Calculated properties

Calculations on the (110) Pd3AuZn4 surface (space group No. 123) (4.1 Å thick layer) with r2SCAN (remark: doubtful) yield a density of states within about 0.2 eV of the Fermi energy of 0.309 states/eV per atom.

Calculations on a (110) film of Ca5ZnIn4 (about 8 Å thick, with Tl for the outermost In) with mBEEF yield a density of states within about 0.2 eV of the Fermi energy of 0.712 states/eV per atom.

With r2SCAN, we obtain for the (010) VPd11 surface (space group No. 65) (11.6 Å thick layer) a density of states within about 0.2 eV of the Fermi energy of 1.228 states/eV per atom.

With HSE06, we obtain for a (100) slab of Hf3Al2 (roughly 11 Å in thickness, outermost Al sites occupied by In) a density of states within about 0.2 eV of the Fermi energy of 0.723 states/eV per atom.

With HSE06, we obtain for the (100) In4GaTe4Se surface (space group No. 44) (4.3 Å thick layer) a density of states within about 0.2 eV of the Fermi energy of 0.330 states/eV per atom.

With HSE06, we obtain for the (010) Au3Cu2In surface (space group No. 65) (6.5 Å thick layer) a density of states within about 0.2 eV of the Fermi energy of 0.260 states/eV per atom.

With PBEsol, we obtain for the (10-10) surface of AgCuNiSn (space group R-3m) (3.8 Å film) a density of states within about 0.2 eV of the Fermi energy of 0.547 states/eV per atom.

With r2SCAN, we obtain for the (100) face of SnAs (tin arsenide) (space group No. 107) (9.9 Å thick layer) a density of states within about 0.2 eV of the Fermi energy of 0.580 states/eV per atom.

With HSE12, we obtain for the (110) surface of Hf2FeCu (space group P4/mmm) (8.8 Å film) a density of states within about 0.2 eV of the Fermi energy of 0.379 states/eV per atom, an electron spin polarization in an energy window around E_F of 3.05 % and a largest local magnetic moment (spin contribution) of 2.546 μ_B.

With vdW-DF, we obtain for the (110) HgTl surface (space group No. 221) (10.6 Å thick layer) (remark: doubtful) a density of states within about 0.2 eV of the Fermi energy of 0.598 states/eV per atom.

Calculations on the (11-20) Fe4Ni3 surface (space group No. 160) (4.9 Å thick layer) with r2SCAN yield a density of states within about 0.2 eV of the Fermi energy of 0.756 states/eV per atom, an electron spin polarization in an energy window around E_F of -61.52 % and a largest local magnetic moment (spin contribution) of 3.224 μ_B.

Calculations on a (11-20) slab of HgSnBi2 (~9 Å thick ({110} of the parent cubic lattice), outermost Hg replaced by Cd) with HSE06 (remark: doubtful) yield a density of states within about 0.2 eV of the Fermi energy of 0.483 states/eV per atom.

Calculations on the (10-11) LaMn6Sn4Ge2 surface (space group No. 191) (4.1 Å thick layer) with r2SCAN yield a density of states within about 0.2 eV of the Fermi energy of 0.643 states/eV per atom, an electron spin polarization in an energy window around E_F of -22.95 % and a largest local magnetic moment (spin contribution) of 4.290 μ_B.

With PBEsol+SOC, we obtain for U2BiN2 (space group I4/mmm) a density of states within about 0.2 eV of the Fermi energy of 1.472 states/eV per atom, a largest local magnetic moment (spin contribution) of 1.230 μ_B and a maximum magnitude of the site-projected orbital moment of 1.447 μ_B.

With HSE06, we obtain for the (100) face of CoGe (cobalt monogermanide) (space group No. 62) (13.4 Å thick layer) (remark: doubtful: the cells may be in different spin or electronic states, so their differences needn't come from the stated change) a density of states within about 0.2 eV of the Fermi energy of 0.171 states/eV per atom.

Calculations on the (111) Ca6Mg2N surface (space group No. 225) (5.9 Å thick layer) with HSEsol yield a density of states within about 0.2 eV of the Fermi energy of 0.866 states/eV per atom.

With r²SCAN+SOC, we obtain for the (100) SrPdZnGe2 surface (space group No. 119) (6.4 Å thick layer) (remark: doubtful) a density of states within about 0.2 eV of the Fermi energy of 0.452 states/eV per atom.

Calculations on the (001) CeRuSn surface (space group No. 12) (14.4 Å thick layer) with PBEsol (remark: doubtful: the average over energy may be far from the value at the Fermi level itself, and can even change the other way) yield a density of states within about 0.2 eV of the Fermi energy of 1.184 states/eV per atom.

With LDA, we obtain for the (11-20) surface of NiSn (space group P63/mmc) (13.7 Å film) a density of states within about 0.2 eV of the Fermi energy of 0.565 states/eV per atom.

With BLYP, we obtain for the (110) La3Pt4Ge2 surface (space group No. 12) (8.0 Å thick layer) a density of states within about 0.2 eV of the Fermi energy of 0.688 states/eV per atom.

With PBEsol, we obtain for Y2C (diyttrium carbide) (space group No. 164) a density of states within about 0.2 eV of the Fermi energy of 0.983 states/eV per atom and a Fermi-surface average of v_F of 2.393 10⁵ m/s.

Calculations on the (010) LaCoC surface (space group No. 14) (9.4 Å thick layer) with BLYP yield a density of states within about 0.2 eV of the Fermi energy of 0.524 states/eV per atom.

With r2SCAN, we obtain for the (11-20) surface of SmPdP (space group P63/mmc) (4.1 Å film) a density of states within about 0.2 eV of the Fermi energy of 1.519 states/eV per atom, an electron spin polarization in an energy window around E_F of 47.55 % and a largest local magnetic moment (spin contribution) of 5.442 μ_B.

Calculations on a two-dimensional crystal of NbSn3S8 (space group No. 10) (2 ML) with r²SCAN+D3(BJ) (remark: doubtful: the cells may differ in a second way, such as a distortion that only some of them made, so their differences needn't come from the stated change) yield a density of states within about 0.2 eV of the Fermi energy of 0.172 states/eV per atom.